crystal & case & method & remark & dissociation energy at 0 K [eV] \\
\hline
gas-phase dissociation HfCpCl⁺ → HfCl + Cp⁺ & - & ωB97M-V//ωB97X-D3(BJ) & not checked against measurements & 6.38 \\
gas-phase dissociation ZrMeCl3⁻ → ZrMeCl2 + Cl⁻ & - & ωB97M-V//ωB97X-D3(BJ) & not checked against measurements & 2.78 \\
F⁻ + Zn(OH) dissociation channel of isolated ZnF(OH)⁻ & - & ωB97M-V//ωB97X-D3(BJ) & not checked against measurements & 2.44 \\
dissociation of rearranged ScCl3(C2H4)⁺ into ScCl2(C2H4) and Cl⁺ in the gas phase & - & ωB97M-V//ωB97X-D3(BJ) & not checked against measurements & 7.24 \\
the gas-phase dissociation Ru(allyl)I(CO)2⁻ → RuI(CO)2⁻ + allyl & - & ωB97M-V//ωB97X-D3(BJ) & not checked against measurements & 1.93 \\
gas-phase dissociation AlH2(hmds)⁺ → AlH2 + hmds⁺ (rearranged) & hmds: bis(trimethylsilyl)amido & ωB97M-V//ωB97X-D3(BJ) & not checked against measurements & 2.26 \\
H⁻ + IrCl dissociation channel of isolated IrHCl⁻ & - & ωB97M-V//ωB97X-D3(BJ) & not checked against measurements & 4.79 \\
removal of one neutral HOCO fragment from the free CF3COOH⁻ ion to leave CF3⁻ & parent molecule: trifluoroacetic acid & ωB97M-V//ωB97X-D3(BJ) & not checked against measurements; the ion is at best metastable & 2.06 \\
gas-phase dissociation GeCl3(OSiMe3)⁻ → GeCl3⁻ + OSiMe3 & - & ωB97M-V//ωB97X-D3(BJ) & not checked against measurements & 2.19 \\
the gas-phase dissociation Hf(OMe)3⁺ → Hf(OMe)2 + OCH3⁺ (rearranged) & - & ωB97M-V//ωB97X-D3(BJ) & not checked against measurements & 5.95 \\
the gas-phase dissociation Si(O)HBr⁻ → SiHBr⁻ + O & - & ωB97M-V//ωB97X-D3(BJ) & not checked against measurements & 6.06 \\
FeOF⁺ → FeF⁺ + O (gas phase) & - & ωB97M-V//ωB97X-D3(BJ) & not checked against measurements; unsure, as CCSD(T) disagrees; the double hybrid and the other functionals disagree; a ground state's spin is unsure & 1.49 \\
the gas-phase dissociation SeCl(OEt)⁻ → SeCl⁻ + OEt & - & ωB97M-V//ωB97X-D3(BJ) & not checked against measurements; a structure keeps a stray imaginary mode & 1.54 \\
gas-phase dissociation ZnCl(NEtMe)⁺ → Zn(NEtMe) + Cl⁺ & - & ωB97M-V//ωB97X-D3(BJ) & not checked against measurements & 9.86 \\
the gas-phase dissociation AsClBr⁻ → AsBr⁻ + Cl & - & ωB97M-V//ωB97X-D3(BJ) & not checked against measurements; a ground state's spin is unsure & 3.58 \\
gas-phase dissociation GaMe(tBu)⁺ → Ga(tBu) + CH3⁺ & - & ωB97M-V//ωB97X-D3(BJ) & not checked against measurements & 5.46 \\
gas-phase dissociation ZrCl4(SMe2)⁺ (in loosely held pieces) → ZrCl4 + Me2S⁺ & - & ωB97M-V//ωB97X-D3(BJ) & not checked against measurements & 0.36 \\
gas-phase dissociation AlMe2(NHtBu)⁻ → AlMe(NHtBu) + CH3⁻ & - & ωB97M-V//ωB97X-D3(BJ) & not checked against measurements; the ion is at best metastable & 3.28 \\
the gas-phase dissociation 2-C5F8⁻ → CF3CF2CCCF2 + F⁻ & parent molecule: octafluoro-2-pentyne & ωB97M-V//ωB97X-D3(BJ) & not checked against measurements & 2.59 \\
gas-phase dissociation BH2(NMe2)⁺ → BH2⁺ + NMe2 & - & ωB97M-V//ωB97X-D3(BJ) & not checked against measurements & 4.69 \\
the gas-phase dissociation HOCO⁻ → CO2⁻ + H & parent molecule: hydroxyformyl radical & ωB97M-V//ωB97X-D3(BJ) & not checked against measurements & 2.00 \\
the gas-phase dissociation AuS⁺ → Au + S⁺ & - & ωB97M-V//ωB97X-D3(BJ) & not checked against measurements; includes a large, rough spin-orbit shift & 4.15 \\
gas-phase dissociation ZrCp(OH)3⁻ → Zr(OH)3⁻ + Cp & - & ωB97M-V//ωB97X-D3(BJ) & not checked against measurements; the ion is at best metastable & 3.25 \\
gas-phase dissociation AlMe2(dmp)⁺ → AlMe2 + dmp⁺ (rearranged) & dmp: 3-dimethylaminopropyl & ωB97M-V//ωB97X-D3(BJ) & not checked against measurements & 1.97 \\